According to B3LYP-D4/C-PCM, the aqueous oxidation of the Si-Si bond of SiH2(OH)-SiF3 (a cluster model of silicon) by HO2⁻ (3 further explicit waters, etchant at 1 mol/L, multistep oxidation) (remark: this method missed its lab check; counts from a minimum that may not be reached) has a ΔG(lower → upper point) at T = 25 °C using the barrier-determining pair from ωB97M-V of 50.2 kJ mol⁻¹.

According to r2SCAN meta-GGA, the V_Ir–I complex in iridium monosilicide in Pnma (iodine with 6 Si and 4 Ir in its coordination shell) has a shortest iodine-silicon distance of 2.55 angstrom, a shortest iodine-iridium distance of 2.61 angstrom and a d(I–V_Ir) with the vacancy at the nearest ideal Ir site of 0.36 angstrom.

At the RPBE on r²SCAN geometries level, Cd migration by the vacancy mechanism in NiAl in Pm-3m (on Al's site, paired with a vacancy of Al) (remark: the same calculation in r2SCAN missed its lab check; an upper bound) shows an activation energy of diffusion at a fixed vacancy concentration of 1.61 eV.

According to optB88-vdW//rev-vdW-DF2, CH3C(CH)NH2* → CH2C(CH)NH2* + H* on θ-CuAl2(101) (Al/Cu-terminated) (remark: the same calculation in rev-vdW-DF2 missed its lab check) has a forward activation barrier from the adsorbed reactant of 1.13 eV.

According to r²SCAN on HSE06 geometries, a H interstitial defect paired with Al-site Zn in 2H-aluminium nitride (charge +1, spin 1/2, about Cs symmetry, nucleus: Al with 4 N at 1.86 to 1.94 Å, 1.94 Å from the atom with the most spin) has a ²⁷Al quadrupolar coupling constant of 6.93 MHz and an atomic spin population (Voronoi partitioning) of 0.000 electrons.

According to r²SCAN+rVV10, the band of the rock of NH2 bonded to Hf (one mode per cell) at the reacting site after the step O-HfCl3* + NH3 → O-HfCl2(NH2)* + HCl (earlier: HfCl4 binds at O-H and loses Cl as HCl) on SiO2(101) (α-cristobalite, 4.9 single silanols/nm²) (supercell cross-section 1.6 nm²) (remark: not checked against measurements; the product may have lower forms) has an out-of-plane IR intensity per cell of 0.7 km/mol.

According to DD-PBE0 on HSE06 geometries, a F interstitial defect paired with Ga-site Zn in hexagonal gallium(III) nitride (charge -1, spin 1/2, about Cs symmetry, nucleus: Ga with 4 N at 1.94 to 1.96 Å, 1.94 Å from the atom with the most spin, mean of 2 alike) (remark: the isotropic part lacks core polarization) has an A_iso(⁶⁹Ga) of -73.1 MHz and a b(⁶⁹Ga) (axial hf term, A∥ = a + 2b) of -1.70 MHz.

According to r²SCAN+rVV10 on r²SCAN geometries, one impact of a neutral 50 eV Ar atom on bare Cu(100) (incident along the normal, on a line that passes 0.95 Å from Cu at the top and 1.75 Å from Cu at the top, slab at 0 K) (remark: not checked against measurements; an atom ended towards the impact's periodic image; one trajectory, not a mean) has an energy of the relaxed post-impact slab and all outgoing species at rest, relative to the initial slab plus the isolated projectile of 1.93 eV.

According to r2SCAN meta-GGA, Mg-site Pt in magnesium zinc oxide MgZnO2 in Pmc21 (alloy with ordered site occupancies) has a nearest-neighbour Pt–O distance, charge state -2 of 2.06 angstrom and a Δr(Pt) from the lattice site, q = -2 of 0.93 angstrom.

At the GGA-PBEsol level, the band of the scissor of NH2 bonded to Si (one mode per cell) at the reacting site after the step N-Hf(NH2)(NMe2)2* + NH3 → N-Hf(NH2)2(NMe2)* + HNMe2 (earlier: Hf(NMe2)4 binds at N-H and loses NMe2 as HNMe2, then NH3 replaces the grafted group's NMe2 with NH2, releasing HNMe2) on β-Si3N4(0001) with 6.0 NH2/nm² and 6.0 NH/nm² (supercell cross-section 1.5 nm²) (remark: such values missed their lab check in r2SCAN+rVV10; another conformer than in r2SCAN+rVV10; the product may have lower forms) shows an ω_harm of 1457 cm^-1.

According to r2SCAN meta-GGA, a N interstitial defect in monoclinic zirconium oxide in P21/c (total magnetic moment 1 μB for q = -2 and 0 μB for q = -3) (remark: one charge is never the lowest (negative U); the host also self-traps holes; such energies were too low in their lab check) has a photon energy of vertical emission on hole capture at charge -3, if radiative of 0.68 eV and a vertical photoionisation energy for hole release from charge state -2 of 3.80 eV.

At the TASK level, a Si vacancy with added 4 H near the interface of Si3N4 on Si(001) (3.8 Å into the Si from interface 1) (remark: one site in one model; shallow levels aren't counted) shows a Fermi-level-independent charge state within the band gap of Si of 0.00 e.

According to HSE06 on r²SCAN+rVV10 geometries, polar orthorhombic ZrO2 whose cation sites are 3.12% Y and 3.12% Gd, with 1.56% of the O sites vacant to compensate (zero pressure, single Zr30YGdO63 SQS realization, uniform (no nucleation or domain walls) switching through the tetragonal phase) (remark: not checked against measurements) has a switching barrier E_b of 32.3 meV per formula unit.

According to r2SCAN meta-GGA, an O atom (bonded to 3 In; 3.58 Å from the defect) at an O vacancy holding two H (charge 0; as two H on metals; the missing O was bonded to 3 In; nearest metals In at 2.2 Å, In at 2.3 Å, In at 2.4 Å, In at 3.2 Å and In at 3.2 Å) in amorphous In2O3 (remark: such values missed their lab check; a learned potential made the glass) has a ¹⁷O QCC (C_Q) of 4.70 MHz and a η_Q of 0.36.

At the r²SCAN molecular dynamics level, one impact of a neutral 25 eV Ar atom on hydroxylated monoclinic HfO2(-111) with 2.3 terminal OH and 2.3 bridging OH per nm² (incident along the normal, aimed at a point 0.1 Å from the highest Hf atom, on a line that passes 1.78 Å from O 0.7 Å below the top and 0.10 Å from Hf 1.7 Å below the top, slab at 0 K, depths below the host's highest atom, negative above it) (remark: one trajectory, not a mean) shows a nearest-neighbor distance of the projectile at t = 39.7 fs of 2.21 angstrom, a nearest-neighbor distance of the projectile at t = 48.7 fs of 2.85 angstrom and a nearest-neighbor distance of the projectile at t = 57.7 fs of 3.07 angstrom.

At the ωB97M-V/SMD//B3LYP-D4 level, the second intermediate in the aqueous cleavage of the Ge-Ge bond of Ge(GeH3)(OH)2-GeH3 (a cluster model of germanium) by F⁻ (no further explicit waters, etchant at 1 mol/L, associative path; at this point: with the bond broken and a new group on the center) shows an intrinsic atomic orbital partial charge on the central germanium atom of 1.39 e, an IAO-derived partial atomic charge on the Ge being displaced of -0.41 e and a new-bond Ge–F Wiberg index of 0.57.

At the r²SCAN+rVV10 level, a top La atom (originally bonded to 9 F) carrying 1 PEt3 on LaF3(0001) (1.33 nm² cell) shows a net Bader charge on the La atom of 2.35 e, a Σq_Bader over the ligands of 0.12 e, a displacement of the La atom away from the surface of 0.07 angstrom, a shortest lanthanum–surface bond length of 2.42 angstrom and a number of remaining La–surface bonds of 9.

According to r2SCAN meta-GGA, an ordered alloy formed by replacing 1 out of every 16 W atoms with Zn in wolfram in Im-3m (neutral W15Zn supercell, space group Pm-3m, uniaxial tension along [100], transverse stresses relaxed) has a strain perpendicular to both the pulling direction and [010] at 15% axial extension of -4.8 %, a strain perpendicular to both the pulling direction and [010] at 16.2% axial extension of -5.3 % and a strain perpendicular to both the pulling direction and [010] at 17.5% axial extension of -5.9 %.

According to RPBE//r²SCAN+rVV10, the reaction O-H* + Fe(iPr-amd)2 → O-Fe(iPr-amd)* + HiPr-amd (first ligand exchange; iPr-amd = N,N'-diisopropylacetamidinato) on hydroxylated α-Al2O3(0001) with 15.3 bridging OH/nm² (periodic surface cell, 1.37 nm²) (remark: r2SCAN+rVV10 missed its lab check on barriers) has an energetic span δE, max(E_j − E_i) with state j after state i, desorption included of 2.65 eV.

At the ωB97X-D3(BJ) level, gaseous Ti(CH3CH(CH3)O)3I shows a molecular dipole moment of 4.62 D.

According to r²SCAN+rVV10, vanadium (V, which isn't a vacancy) on In's site in In3AlAs4 in P-43m (an ordered alloy) has a QTAIM charge of the V atom with the defect in the +1 charge state of 1.28 e and a QTAIM charge of the V atom with the defect in the 0 charge state of 1.25 e.

According to HSE06 hybrid DFT, Zn-site Ir in wurtzite zinc(II) oxide in P63mc (charge 0, spin 3/2, about C3v symmetry, nucleus: O with 3 Zn at 1.96 to 1.97 Å and 1 Ir at 2.15 Å, 2.15 Å from the atom with the most spin, mean of 3 alike) has a p-projected spin magnetization within the atom's PAW sphere of 0.103 electrons.

At the HSE06 hybrid DFT level, Si on Hf's site next to W on Hf's site in HfZrO4 in Pc (polar orthorhombic phase, Hf and Zr in alternate (001) planes, charge 0, spin 1, about C1 symmetry, nucleus: Zr with 7 O at 2.06 to 2.26 Å, 3.35 Å from the atom with the most spin) (remark: hardly checked against measurements for such a metal; the isotropic part is numerically unsure by about 3 MHz; the isotropic part lacks core polarization) shows a smallest-magnitude principal value of the ⁹¹Zr hyperfine tensor of -7.92 MHz, an intermediate-magnitude principal value of the ⁹¹Zr hyperfine tensor of -8.78 MHz and a ⁹¹Zr hyperfine interaction tensor eigenvalue of greatest magnitude of -9.23 MHz.

According to LAK on r²SCAN geometries, an O atom (bonded to 1 Ga and 3 Zn; 3.12 Å from the defect) at an O vacancy (charge 0; the missing O was bonded to 1 In, 1 Ga and 2 Zn; nearest metals Zn at 1.6 Å, Zn at 1.7 Å, In at 2.2 Å, Ga at 2.4 Å and Zn at 2.8 Å) in non-crystalline In–Ga–Zn oxide with [In]:[Ga]:[Zn] = 1:3:6 (remark: such values missed their lab check; a learned potential made the glass) has a ¹⁷O QCC (C_Q) of -3.09 MHz.

According to HSE06 hybrid DFT, a Pd substitutional in diamond (carbon) (charge 0, spin 1, about C3v symmetry, nucleus: C with 4 C at 1.48 to 1.56 Å, 2.59 Å from the atom with the most spin, mean of 6 alike) has a ¹³C isotropic hyperfine parameter a_iso of -5.35 MHz, an anisotropic ¹³C HFC A_aniso (A∥ = A_iso + 2A_aniso) of 0.65 MHz, an atomic spin population (Voronoi partitioning) of 0.009 electrons, a PAW-sphere s spin population of the atom of -0.002 electrons and a p-projected spin magnetization within the atom's PAW sphere of -0.008 electrons.

At the HSE06 hybrid DFT level, substitutional Bi on the Mo site in freestanding 2H-MoSe2 monolayer (remark: may be a broken-symmetry spin state; such sites, shapes and spins missed their lab check) shows a total spin magnetization for charge state -1 of 0.0 μ_B.

According to r²SCAN on HSE06 geometries, a H interstitial defect paired with Hf-site La in hafnium orthosilicate in I41/amd (charge +1, spin 1/2, about C1 symmetry, nucleus: La with 8 O at 2.24 to 2.50 Å and 1 H at 2.64 Å, part of the defect, 4.79 Å from the atom with the most spin) (remark: the defect's images may have set the spin's place; the isotropic part lacks core polarization) has a ¹³⁹La isotropic hyperfine coupling constant of 21.7 MHz and a b(¹³⁹La) (A∥ = a_iso + 2b) of 11.5 MHz.

At the rev-vdW-DF2 level, the reaction SiI2N(C(CH3)(NCH3))(CH3)* → SiIN(C(CH3)(NCH3))(CH3)* + I* on Co/Si-terminated CoSi2(110) (remark: this method missed its lab check) shows a forward activation barrier from the adsorbed reactant of 0.24 eV.

At the HISS level, interstitial C paired with Si-site Sc in 4H-carborundum in P63mc (at a cubic (k) Si lattice site, total spin moment 0 μB in the -1 charge state and 1 μB in the -2 charge state) shows a mass-weighted displacement ΔQ between charge states -1 and -2 of 1.12 amu^½ Å and a maximum displacement of any atom between the q = -1 and q = -2 geometries of 0.10 angstrom.

At the PBEsol on r²SCAN+rVV10 geometries level, perovskite CaTiO3 with 1 Zn for Ti and 2 Ta for Ti in 8 formula units (lowest arrangement found, stress-free, space group P1, pseudocubic axes a ≤ b ≤ c) (remark: not checked against measurements) shows a site-averaged aa component of the O Born effective charge tensor of -2.90 e, a mean Born effective charge Z*_bb of O of -2.90 e and a mean Z*_cc(O) of -2.85 e.

According to r2SCAN meta-GGA, an O atom (bonded to 2 In and 1 Ga; 1.82 Å from the defect) at interstitial H (charge +1; as a hydroxyl; nearest metals Zn at 2.4 Å, Zn at 2.4 Å, In at 2.7 Å, In at 2.9 Å and Ga at 3.0 Å) in non-crystalline In–Ga–Zn oxide with [In]:[Ga]:[Zn] = 3:1:1 (remark: such values missed their lab check; a learned potential made the glass) has a ¹⁷O QCC (C_Q) of 3.70 MHz and a η_Q of 0.77.

According to ωB97X-D3(BJ), the transition state of the gas-phase oxidative addition Rh(CH2CHCH2)(CO) + HF → RhH(CH2CHCH2)F(CO) (singlet path) has a magnitude of the imaginary vibrational frequency of 988 cm^-1 and an overall charge on the first reactant's atoms by Hirshfeld (stockholder) partitioning of 0.28 e.